DFT-r2SCAN run on Zr3N2 (R-3m), +2.4% [1-100] uniaxial strain, lateral dimensions fixed finished: lowest ω_opt(Γ) (< 0 if imaginary) = 101.1 cm-1
vdW-DF3-opt2 run on ordered Mg0.5Cd0.5Se (P4/mmm) (remark: without LO-TO splitting) finished: highest phonon wavenumber at q = 0 (without LO–TO splitting) = 175 cm-1
DFT-r2SCAN run on cubic aluminum phosphide, biaxial ε∥ = -1.5%, (111) plane finished: mean atomic volume = 20.1 Å3/atom
DFT-PBEsol run on ScInO3 (P63/mmc) finished: lowest ω_opt(Γ) (< 0 if imaginary) = -145.4 cm-1
DFT-PBEsol run on Ba2Zn2SiGa (P-6m2) finished: DOS within ~0.2 eV of EF = 0.570 states/eV per atom, Hill-averaged shear modulus GH = 22.06 GPa, aggregate Young's modulus Y (VRH) = 56.52 GPa, elastic modulus C11 = 77.12 GPa, elastic modulus C12 = 36.09 GPa, elastic modulus C13 = 24.08 GPa
DFT-r2SCAN run on Sc4PtIr3 (I4/mmm) finished: mean atomic volume = 16.8 Å3/atom
DFT-HSE06 run on akimotoite (MgSiO3) (R-3) finished: computed Eg (direct) = 8.261 eV; vs experiment: MgSiO3 (enstatite, Pbca): band gap 8.8 eV (300 K, normal-incidence specular reflectance)
HSE12s run on Cs4Ag2CuAuTe4 (Imm2) finished: effective mass of electrons = 0.11 mₑ